Calculated properties

compound; case; method; remark; lowest principal static permittivity; middle principal static permittivity; highest principal static permittivity
KTaO₃ (perovskite); (110) film at 0% biaxial strain, space group Pm-3m, pseudocubic axes a ≤ b, single domain at 0 K and fixed strain; LDA; "the same calculation in r2SCAN+rVV10 missed its lab check; the soft mode is very sensitive to the pseudopotentials"; 157; 158; 161